Relaxed structures from a DFT study of interstitial Li at the As core of the 30° Shockley partial in BAs (F-43m)

They can include metastable forms and reference structures, such as a clean host or a free molecule. Learned potentials proposed many of the starting structures, and made any amorphous part.

The defect in the dipole's cell (As288B288Li), relaxed in r2SCAN:
577
Lattice="18.0959 -16.6167 0.8433 17.1672 16.6167 -0.6945 0 0 13.5337" pbc="T T T"
As 10.556 7.949 -0.266
B 12.531 8.635 -0.169
B 24.262 8.654 -0.212
B 14.58 3.104 -0.053
As 14.529 5.178 -0.113
As 20.402 5.183 -0.093
B 16.485 5.867 -0.091
B 22.341 5.883 -0.139
As 16.468 7.941 -0.106
As 22.322 7.947 -0.149
B 18.424 8.628 -0.102
As 12.547 10.72 -0.148
As 18.432 10.702 -0.079
B 14.524 11.398 -0.088
B 20.386 11.39 -0.1
As 18.513 2.416 -0.019
B 20.448 3.113 -0.046
As 14.572 13.474 -0.019
As 20.421 13.464 -0.046
B 16.546 14.168 0.003
As 16.671 -0.35 0.089
B 12.758 0.332 0.095
B 18.599 0.343 0.068
B 22.659 -2.407 0.224
As 10.832 -0.384 0.159
B 10.923 -2.455 0.259
As 24.713 -5.854 0.38
B 9.037 -5.229 0.406
As 9.008 -3.169 0.401
As 26.689 -3.018 0.421
Li 8.162 0.601 0.37
As 7.092 -5.913 0.498
B 26.685 -5.131 0.471
B 5.205 -2.47 0.603
As 5.308 -0.382 0.729
B 28.708 -2.375 0.773
B 3.389 0.344 0.803
As 34.766 -0.354 0.969
B 32.852 0.353 1.018
As 3.551 2.429 1
B 5.548 3.115 1.078
As 28.853 -0.296 1.155
As 5.596 5.192 1.154
B 29.116 3.184 1.295
As 29.141 5.234 1.323
B 7.582 5.854 1.323
B 25.255 5.918 1.442
As 25.242 7.968 1.448
B 9.568 8.66 1.391
As 9.659 2.377 1.538
As 27.182 2.523 1.487
As 11.567 5.17 1.5
As 23.324 5.198 1.54
As 13.519 7.946 1.54
As 21.438 2.423 1.646
B 11.623 3.091 1.572
B 23.363 3.131 1.582
As 17.473 5.177 1.61
B 13.532 5.866 1.56
B 19.42 5.868 1.598
As 19.399 7.936 1.586
B 15.484 8.631 1.582
B 21.345 8.626 1.556
As 15.497 10.708 1.606
As 21.346 10.69 1.576
B 17.46 11.396 1.622
B 21.537 0.351 1.729
As 15.58 2.412 1.662
B 17.523 3.106 1.66
As 17.503 13.471 1.683
B 19.462 14.165 1.67
B 17.749 -13.473 1.843
As 13.753 -0.359 1.799
As 19.605 -0.347 1.762
As 25.4 -0.294 1.752
B 15.683 0.34 1.766
As 15.792 -14.172 1.855
As 17.799 -11.401 1.907
B 19.762 -10.711 1.923
As 19.781 -8.636 1.95
B 15.869 -7.944 1.946
As 15.853 -5.875 1.934
B 17.8 -5.184 1.923
As 11.907 -3.135 1.947
As 17.755 -3.112 1.874
B 13.837 -2.431 1.885
B 19.701 -2.42 1.871
B 9.828 0.294 1.866
B 13.917 -10.697 1.958
As 13.922 -8.634 1.976
B 21.746 -7.949 1.992
As 21.74 -5.87 1.974
B 11.946 -5.204 1.988
B 23.703 -5.173 2.036
As 23.67 -3.093 1.965
B 25.622 -2.358 2.021
As 25.697 -8.662 2.14
B 10.026 -7.971 2.069
As 10.012 -5.917 2.073
B 8.057 -2.535 2.145
As 27.679 -5.855 2.208
B 6.12 -5.244 2.219
B 27.168 0.571 2.173
As 6.132 -3.19 2.263
B 29.665 -5.194 2.375
As 29.707 -3.113 2.45
B 6.273 0.33 2.448
B 31.709 -2.44 2.523
As 2.396 -0.356 2.484
B 0.471 0.349 2.537
As 8.086 -0.552 2.607
As 31.9 -0.355 2.693
B 30.024 0.349 2.777
As 6.533 2.394 2.776
As 30.082 2.452 2.928
B 28.171 5.925 3.033
B 8.567 3.035 3.113
B 26.211 3.289 3.138
As 8.575 5.14 3.065
As 26.209 5.293 3.131
As 10.555 7.951 3.119
B 10.555 5.852 3.156
B 22.346 5.876 3.244
As 22.324 7.938 3.235
B 12.529 8.637 3.217
B 24.268 8.628 3.172
As 12.544 10.724 3.238
As 12.632 2.396 3.314
As 24.328 2.46 3.278
B 14.581 3.103 3.331
B 20.454 3.109 3.336
As 14.529 5.177 3.272
As 20.405 5.179 3.289
B 16.484 5.866 3.292
As 16.467 7.94 3.277
B 18.422 8.628 3.281
As 18.429 10.701 3.304
B 14.521 11.4 3.3
B 20.382 11.39 3.284
As 20.413 13.463 3.34
B 18.618 0.343 3.446
B 24.365 0.369 3.39
As 18.518 2.415 3.363
As 14.566 13.477 3.371
B 16.539 14.169 3.392
As 18.703 -14.176 3.522
B 20.679 -13.479 3.544
As 16.684 -0.35 3.467
As 22.481 -0.336 3.459
B 12.78 0.325 3.486
B 14.848 -13.464 3.572
As 14.882 -11.395 3.629
As 20.734 -11.404 3.615
B 16.832 -10.706 3.608
As 16.845 -8.635 3.633
B 18.799 -7.946 3.637
As 18.787 -5.873 3.624
B 14.872 -5.189 3.625
B 20.742 -5.185 3.646
As 14.828 -3.119 3.579
As 20.698 -3.112 3.588
B 10.927 -2.465 3.648
B 16.766 -2.423 3.553
B 22.645 -2.407 3.611
As 10.858 -0.385 3.57
B 22.71 -10.722 3.679
As 11.005 -8.646 3.74
As 22.734 -8.639 3.7
B 12.947 -7.948 3.679
As 12.931 -5.886 3.669
B 24.709 -7.952 3.798
As 24.715 -5.855 3.762
B 9.049 -5.273 3.802
As 9.025 -3.232 3.8
As 26.704 -3.032 3.798
As 7.095 -5.934 3.883
B 26.69 -5.138 3.852
B 5.193 -2.462 3.989
B 27.228 0.566 3.998
B 28.736 -2.392 4.135
As 5.267 -0.364 4.115
B 3.364 0.348 4.199
As 34.749 -0.354 4.372
As 28.985 -0.319 4.416
B 32.826 0.352 4.426
As 3.548 2.433 4.386
B 5.549 3.115 4.461
As 5.595 5.192 4.539
B 29.135 3.192 4.643
As 27.214 2.514 4.717
As 29.148 5.236 4.694
B 7.581 5.857 4.707
B 9.567 8.662 4.776
As 9.631 2.347 4.898
As 11.562 5.162 4.882
As 23.322 5.197 4.933
B 13.529 5.862 4.943
B 25.253 5.916 4.856
As 13.518 7.942 4.923
As 25.243 7.962 4.854
B 21.344 8.622 4.938
As 25.526 -0.28 5.012
As 15.585 2.413 5.045
As 21.434 2.423 5.038
B 11.601 3.079 4.954
B 17.527 3.106 5.042
B 23.358 3.131 4.974
As 17.474 5.177 4.992
B 19.42 5.866 4.98
As 19.398 7.935 4.968
B 15.483 8.628 4.964
As 15.497 10.703 4.988
As 21.342 10.685 4.958
B 17.459 11.392 5.005
B 15.702 0.34 5.147
B 21.518 0.349 5.137
As 17.5 13.466 5.065
B 19.455 14.164 5.054
As 15.785 -14.173 5.245
B 17.745 -13.473 5.231
As 13.781 -0.361 5.178
As 19.595 -0.348 5.163
As 17.797 -11.4 5.292
B 13.92 -10.695 5.336
B 19.76 -10.71 5.308
As 19.781 -8.634 5.333
B 15.87 -7.943 5.329
As 15.854 -5.875 5.318
B 17.8 -5.184 5.307
As 11.921 -3.145 5.329
As 17.755 -3.113 5.258
As 23.683 -3.081 5.344
B 13.849 -2.435 5.267
B 19.698 -2.421 5.257
B 9.832 0.295 5.257
As 13.924 -8.634 5.358
B 21.747 -7.946 5.376
As 21.743 -5.865 5.357
B 11.954 -5.214 5.371
B 23.709 -5.166 5.417
B 25.648 -2.345 5.385
As 25.695 -8.66 5.525
B 10.033 -7.993 5.457
As 10.028 -5.952 5.458
B 8.058 -2.579 5.535
As 27.676 -5.853 5.594
B 6.116 -5.253 5.598
As 6.12 -3.2 5.644
B 29.658 -5.188 5.765
As 29.694 -3.102 5.845
B 6.237 0.329 5.829
B 31.69 -2.433 5.914
As 8.055 -0.567 5.865
As 2.38 -0.357 5.868
B 0.473 0.351 5.918
As 31.804 -0.341 6.107
B 29.854 0.383 6.198
As 6.531 2.391 6.157
As 30.031 2.465 6.318
As 8.575 5.137 6.445
B 28.181 5.901 6.417
B 8.57 3.03 6.484
B 26.272 3.116 6.511
As 26.245 5.199 6.508
B 10.554 5.851 6.536
As 10.555 7.949 6.501
B 22.34 5.878 6.628
As 22.321 7.94 6.618
B 12.529 8.635 6.598
B 24.261 8.641 6.554
As 12.546 10.719 6.619
B 24.514 0.381 6.739
As 12.636 2.4 6.689
As 18.515 2.415 6.748
As 24.351 2.44 6.654
B 14.584 3.105 6.713
B 20.449 3.111 6.721
As 14.53 5.178 6.654
As 20.401 5.181 6.673
B 16.486 5.867 6.675
As 16.467 7.94 6.661
B 18.422 8.627 6.665
As 18.427 10.699 6.688
B 14.522 11.398 6.679
B 20.379 11.386 6.667
As 14.569 13.474 6.748
As 20.405 13.459 6.722
As 22.561 -0.337 6.82
B 18.605 0.342 6.834
B 16.54 14.168 6.77
As 18.706 -14.175 6.905
B 20.679 -13.474 6.928
B 16.766 -2.424 6.938
As 10.911 -0.383 6.93
As 16.68 -0.351 6.856
B 12.811 0.33 6.855
B 14.824 -13.471 6.96
As 14.873 -11.398 7.014
As 20.734 -11.402 6.998
B 16.827 -10.708 6.993
As 16.843 -8.635 7.017
B 18.799 -7.945 7.021
As 18.788 -5.872 7.008
B 14.873 -5.192 7.01
B 20.745 -5.182 7.029
As 14.831 -3.123 6.964
As 20.704 -3.107 6.97
B 10.944 -2.471 7.024
B 22.658 -2.407 6.991
B 22.711 -10.722 7.062
As 11.007 -8.666 7.128
As 22.734 -8.638 7.084
B 12.948 -7.957 7.064
As 12.934 -5.893 7.055
As 24.712 -5.853 7.147
B 24.708 -7.95 7.181
B 9.06 -5.305 7.168
B 26.684 -5.131 7.238
As 9.052 -3.281 7.162
As 26.689 -3.018 7.188
As 7.093 -5.931 7.263
B 5.18 -2.468 7.369
B 28.709 -2.375 7.54
As 5.222 -0.364 7.489
B 3.331 0.352 7.581
As 34.756 -0.354 7.736
B 32.845 0.354 7.786
As 3.543 2.434 7.769
B 5.552 3.109 7.843
As 28.854 -0.296 7.922
As 5.595 5.188 7.922
B 29.116 3.184 8.064
As 29.142 5.232 8.093
B 7.582 5.854 8.087
B 25.255 5.913 8.209
As 25.244 7.96 8.215
B 9.568 8.66 8.157
As 9.651 2.358 8.267
As 27.182 2.522 8.255
B 11.612 3.089 8.333
B 23.363 3.129 8.35
As 11.567 5.168 8.263
As 23.324 5.196 8.307
B 13.532 5.866 8.325
As 13.518 7.945 8.306
B 15.484 8.631 8.348
B 21.345 8.624 8.322
As 21.345 10.688 8.34
As 15.584 2.413 8.429
As 21.438 2.422 8.413
B 17.526 3.106 8.427
As 17.474 5.177 8.377
B 19.42 5.867 8.365
As 19.399 7.936 8.353
As 15.495 10.707 8.373
B 17.457 11.394 8.389
B 19.452 14.164 8.438
As 8.078 -0.572 8.544
As 19.605 -0.348 8.531
As 25.399 -0.295 8.519
B 15.698 0.341 8.535
B 21.536 0.35 8.497
As 17.497 13.469 8.45
As 15.789 -14.172 8.622
B 17.745 -13.472 8.61
As 17.756 -3.113 8.642
B 19.701 -2.42 8.639
As 13.778 -0.36 8.565
B 9.9 0.307 8.588
As 17.797 -11.4 8.674
B 13.917 -10.698 8.726
B 19.759 -10.709 8.691
As 13.923 -8.635 8.745
As 19.78 -8.634 8.717
B 15.869 -7.944 8.714
As 15.854 -5.876 8.703
As 21.74 -5.869 8.742
B 17.801 -5.184 8.691
As 11.924 -3.145 8.712
As 23.669 -3.092 8.733
B 13.85 -2.434 8.65
B 10.034 -7.994 8.837
B 21.745 -7.948 8.76
As 10.028 -5.953 8.84
B 11.955 -5.214 8.754
B 23.702 -5.172 8.804
B 25.622 -2.358 8.789
As 25.696 -8.662 8.906
B 8.078 -2.585 8.851
B 27.168 0.571 8.942
As 27.679 -5.855 8.974
B 6.12 -5.248 8.979
As 6.131 -3.194 9.016
B 29.665 -5.194 9.142
As 29.706 -3.113 9.217
B 6.307 0.309 9.162
B 31.708 -2.441 9.291
As 2.368 -0.357 9.256
B 0.452 0.35 9.308
As 31.899 -0.355 9.463
B 30.023 0.349 9.546
As 6.555 2.375 9.524
As 30.081 2.451 9.697
As 8.579 5.135 9.823
B 28.171 5.925 9.806
B 8.58 3.027 9.858
B 26.211 3.289 9.907
As 26.209 5.293 9.9
B 10.556 5.853 9.918
As 10.555 7.951 9.884
B 24.269 8.629 9.936
As 24.328 2.46 10.046
As 14.529 5.178 10.037
B 22.346 5.876 10.011
As 16.467 7.94 10.044
As 22.325 7.939 10.001
B 12.529 8.638 9.983
B 18.422 8.628 10.048
As 12.544 10.723 10.006
B 20.383 11.389 10.049
As 12.632 2.401 10.071
As 18.518 2.415 10.131
B 14.581 3.105 10.096
B 20.454 3.109 10.103
As 20.406 5.179 10.056
B 16.485 5.867 10.059
As 18.43 10.701 10.07
B 14.521 11.4 10.067
As 14.566 13.476 10.14
As 20.415 13.462 10.101
As 16.683 -0.35 10.24
As 22.48 -0.336 10.227
B 12.782 0.329 10.233
B 18.617 0.343 10.217
B 24.364 0.369 10.158
B 16.539 14.168 10.161
As 18.698 -14.176 10.289
B 14.848 -13.464 10.341
B 20.674 -13.476 10.31
As 14.828 -3.118 10.35
B 16.766 -2.422 10.322
As 10.871 -0.382 10.3
As 14.882 -11.395 10.398
As 20.732 -11.403 10.382
B 16.832 -10.706 10.377
B 22.71 -10.724 10.443
As 16.845 -8.634 10.401
B 12.947 -7.948 10.449
B 18.799 -7.945 10.405
As 12.932 -5.885 10.441
As 18.787 -5.873 10.393
B 14.872 -5.188 10.395
B 20.742 -5.184 10.414
As 20.697 -3.111 10.357
B 10.937 -2.463 10.401
B 22.645 -2.406 10.379
As 11.006 -8.645 10.517
As 22.734 -8.639 10.467
As 24.715 -5.856 10.529
B 9.053 -5.277 10.539
As 9.039 -3.238 10.529
B 24.708 -7.953 10.564
As 7.098 -5.932 10.644
B 26.69 -5.138 10.619
As 26.704 -3.033 10.565
B 5.195 -2.467 10.747
B 27.228 0.566 10.767
B 28.736 -2.393 10.902
As 5.274 -0.37 10.853
B 3.363 0.346 10.945
As 34.748 -0.354 11.145
As 3.547 2.428 11.145
As 28.985 -0.32 11.185
B 32.824 0.351 11.198
B 5.552 3.102 11.2
As 5.598 5.186 11.299
B 29.135 3.193 11.413
As 27.214 2.515 11.485
As 29.148 5.238 11.465
B 7.584 5.851 11.467
B 9.567 8.66 11.543
As 9.647 2.357 11.645
As 11.566 5.168 11.646
B 25.253 5.921 11.623
As 25.241 7.97 11.622
B 11.609 3.089 11.718
B 23.358 3.133 11.741
As 23.322 5.2 11.7
B 13.531 5.865 11.709
B 19.42 5.868 11.747
As 13.519 7.944 11.689
As 19.4 7.937 11.735
B 15.485 8.629 11.731
B 21.346 8.626 11.704
As 21.347 10.69 11.722
As 8.025 -0.573 11.763
As 25.526 -0.28 11.78
As 15.581 2.414 11.812
As 21.434 2.424 11.805
B 17.525 3.106 11.809
As 17.474 5.178 11.759
As 15.499 10.705 11.755
B 17.462 11.394 11.772
As 17.507 13.468 11.833
B 19.466 14.164 11.82
As 13.755 -0.358 11.948
As 19.594 -0.347 11.932
B 15.685 0.341 11.917
B 21.518 0.35 11.905
As 15.785 -14.173 12.014
B 17.745 -13.474 12
As 17.754 -3.113 12.027
B 13.839 -2.431 12.035
B 19.697 -2.42 12.025
B 9.855 0.295 11.963
As 17.797 -11.401 12.06
B 13.92 -10.694 12.105
B 19.76 -10.71 12.075
As 13.924 -8.632 12.128
As 19.781 -8.634 12.101
B 15.869 -7.942 12.097
B 21.747 -7.946 12.143
As 15.853 -5.874 12.087
As 21.744 -5.866 12.124
B 11.947 -5.204 12.139
B 17.799 -5.184 12.075
As 11.91 -3.135 12.097
As 23.683 -3.081 12.111
B 10.026 -7.97 12.228
As 10.014 -5.917 12.23
B 23.71 -5.166 12.184
B 8.07 -2.545 12.235
B 25.648 -2.345 12.152
As 25.697 -8.664 12.29
As 27.676 -5.854 12.361
B 6.121 -5.243 12.36
As 6.137 -3.19 12.397
B 29.659 -5.188 12.532
As 29.694 -3.103 12.612
As 2.405 -0.358 12.633
B 6.311 0.302 12.567
B 31.69 -2.434 12.682
B 0.489 0.349 12.687
As 31.804 -0.341 12.876
As 6.52 2.403 12.91
B 29.855 0.382 12.966
As 30.032 2.465 13.086
B 8.578 3.038 13.241
As 8.578 5.141 13.211
B 28.178 5.91 13.185
B 26.272 3.119 13.278
As 26.244 5.203 13.275
B 10.557 5.851 13.303
As 24.351 2.442 13.42
B 24.515 0.381 13.506
As 12.629 2.401 13.455
As 22.562 -0.336 13.587
As 18.711 -14.177 13.671
B 14.825 -13.471 13.728
B 20.684 -13.478 13.692
As 14.823 -3.119 13.732
As 20.704 -3.107 13.737
B 16.76 -2.423 13.705
As 14.874 -11.398 13.781
As 20.737 -11.405 13.764
B 16.828 -10.708 13.76
B 22.713 -10.726 13.825
As 16.844 -8.635 13.784
As 22.735 -8.64 13.849
B 12.944 -7.951 13.831
B 18.799 -7.945 13.788
As 12.926 -5.885 13.822
As 18.789 -5.872 13.775
B 14.868 -5.189 13.778
B 20.745 -5.182 13.796
As 11.001 -8.651 13.896
B 24.709 -7.953 13.947
